Computed values

RbKTlFeO4 (I-4) was studied in r²SCAN (remark: not the ground state), where its magnetic moment equals 0.62 μB per atom.
The (001) facet of AgFeO2 (C2/c, no. 15) (5.0 Å thick) was studied in GGA-PBEsol, where its magnetic moment equals 0.75 μB per atom.
The (100) surface of MnAg3S4 (I-42m) (8.4 Å film) was studied in GGA-PBEsol, where its magnetic moment equals 0.25 μB per atom.
Within BEEF-vdW, Mn2RhAuSb2 (P-4m2, no. 115) is found to have a magnetic moment of 1.37 μB per atom.
The (100) surface of SrFeRhAs2 (I-4m2) (6.0 Å film) was studied in r²SCAN, where its magnetic moment equals 0.49 μB per atom.
The (001) facet of Ti5NbZn6 (Immm, no. 71) (17.8 Å thick) was studied in GGA-PBEsol, where its magnetic moment equals 0.04 μB per atom.
Within HSE06, the (11-20) surface of Ru5Ni3 (P3m1) (4.0 Å film) is found to have a magnetic moment of 0.79 μB per atom.
Within HSE06, La2CrFeB8 (Amm2, no. 38) is found to have a magnetic moment of 0.17 μB per atom.
Within GGA-PBEsol, the (110) facet of Co2PtNi2 (I4/mmm, no. 139) (7.3 Å thick) is found to have a magnetic moment of 1.02 μB per atom.
Within BEEF-vdW, Fe7InCN (F-43m, no. 216) is found to have a magnetic moment of 1.56 μB per atom.
Ba2CaRuO6 (Fm-3m) was studied in HSE06 (remark: not the ground state), where its magnetic moment equals 0.20 μB per atom.
The (001) facet of MnAu2Sn6 (Immm, no. 71) (14.3 Å thick) was studied in optB86b-vdW, where its magnetic moment equals 0.23 μB per atom.
Within r²SCAN+rVV10, Ca3CuN2S (P4/mmm, no. 123) is found to have a magnetic moment of 0.14 μB per atom.
Within PBEsol+SOC, the (001) surface of NiSiO3 (C2/c) (4.9 Å film) is found to have a magnetic moment of 0.40 μB per atom.
BaIrSbO6 (P312, no. 149) was studied in BLYP, where its magnetic moment equals 0.22 μB per atom.
Within GGA-PBEsol, a (100) film of AgNiO2 (about 10 Å thick (on the ordered crystal's own axes), with S for the outermost O) is found to have a magnetic moment of 0.09 μB per atom.
The (10-10) facet of PdNi3 (R-3m, no. 166) (5.9 Å thick) was studied in SOGGA, where its magnetic moment equals 0.62 μB per atom.
Within r²SCAN, α-Sr2VO4 (I4/mmm) is found to have a magnetic moment of 0.14 μB per atom.
A (110) film of Ir2CoZn (roughly 8 Å in thickness, outermost Co sites occupied by Fe) was studied in r²SCAN, where its magnetic moment equals 0.70 μB per atom.
Within r²SCAN, the (101) surface of VCr4Al (P4/mmm) (8.2 Å film) (remark: doubtful: the run may have ended in a false, metastable or unconverged electronic or spin state) is found to have a magnetic moment of 0.22 μB per atom.
Within r²SCAN, Fe6Al2B (P-62m, no. 189) is found to have a magnetic moment of 1.60 μB per atom.
Within HSE06, the (110) surface of Ni2AuCu (P4mm) (5.7 Å film) is found to have a magnetic moment of 0.47 μB per atom.
Within HSE06, Ba2SnPbOs2O12 (C2, no. 5) is found to have a magnetic moment of 0.11 μB per atom.
Within r²SCAN, Ru2RhCo3 (P3m1, no. 156) is found to have a magnetic moment of 0.90 μB per atom.
Within HSE06, the (110) facet of FePtCu2 (P4mm, no. 99) (9.5 Å thick) is found to have a magnetic moment of 0.90 μB per atom.
A (100) film of FePt2Ni8 (roughly 12 angstroms thick, using the ordered phase's crystallographic axes, outermost platinum atoms replaced by manganese) was studied in HSE06, where its magnetic moment equals 1.32 μB per atom.
Within HSE03, the (110) facet of CoPtZn2 (Fm-3m, no. 225) (10.4 Å thick) is found to have a magnetic moment of 0.43 μB per atom.
Within r²SCAN, La2Fe4AsPN2 (Amm2, no. 38) is found to have a magnetic moment of 1.25 μB per atom.
Within r²SCAN, the (110) facet of HfNbMn2 (P4/mmm, no. 123) (6.5 Å thick) is found to have a magnetic moment of 0.90 μB per atom.
Within GGA-PBEsol, the (001) facet of NiGaO3 (R-3, no. 148) (8.8 Å thick) is found to have a magnetic moment of 0.20 μB per atom.
VMn2Al5 (I4/mmm, no. 139) was studied in GGA-PBEsol, where its magnetic moment equals 0.51 μB per atom.
The (110) surface of K2VBr6 (C2/m) (11.7 Å film) was studied in HISS, where its magnetic moment equals 0.11 μB per atom.